With EV93, we obtain for a Te substitutional on Ag (5-fold site) in Ag6GeSO8 in I41/amd (1 in 12) a net spin moment of the cell of 1 μB and a largest spin moment on one atom of 0.255 μB.
Calculations on a Re substitutional on Fe in Ga3Fe in P42/mnm (1 in 8) with r2SCAN (remark: doubtful) yield a net spin moment of the cell of 1 μB and a largest spin moment on one atom of 1.512 μB.
With mBEEF, we obtain for a P substitutional on Se (site 2 of 6) in Cd2MgSe3 in Cm (1 in 12) (remark: doubtful: the moment doesn't fit the electron count, so bands are partly filled on this k-mesh) a net spin moment of the cell of 0.775 μB and a largest spin moment on one atom of 0.201 μB.
With MGGAC, we obtain for the neutral P self-interstitial in AlGaInP3 in P1 (24-atom cell) (remark: doubtful: the moment doesn't fit the electron count, so bands are partly filled on this k-mesh) a net spin moment of the cell of 0.778 μB and a largest spin moment on one atom of 0.148 μB.